{"formula": "Fe2Co3Ni3", "sg": "P-4m2", "case": "+1% biaxial strain in the (001) plane", "xc": "PBEsol", "electronic density of states near the Fermi level (within about 0.2 eV) [states/eV per atom]": 0.746, "spin polarisation in the vicinity of the Fermi level [%]": -42.12, "maximum site-projected spin moment [μB]": 2.655}
{"formula": "N1 Te1 Zr2", "sg": "Pmm2", "xc": "PBE", "electronic density of states near the Fermi level (within about 0.2 eV) [states/eV per atom]": 0.582}